First-principles data

HSE06 ΔSCF on r²SCAN geometries run on 2H-molybdenum disulphide (#194), H-Nb pair (Hᵢ–Nb_Mo), 2H polytype, at the measured lattice, charge 0, atom: S with 1 H at 1.36 Å, 2 Mo at 2.38 Å and 1 Nb at 2.42 Å, 1.4 Å from the defect (remark: such values missed their lab check, which had only other elements) finished: S 2p XPS chemical shift relative to the defect-free host = 1.57 eV